DFT-r2SCAN predicts that migration of the magnesium interstitial in 4H-SiC (space group P6₃mc, No. 186) (path: the lowest for long-range travel within one plane, charge +2) (remark: not checked against measurements) has a lowest principal value of the saddle's elastic dipole less the ground state's orientation average (positive if it expands the crystal) of -5.8 eV, a middle principal value of the saddle's elastic dipole less the ground state's orientation average (positive if it expands the crystal) of 0.0 eV and a highest principal value of the saddle's elastic dipole less the ground state's orientation average (positive if it expands the crystal) of 22.4 eV.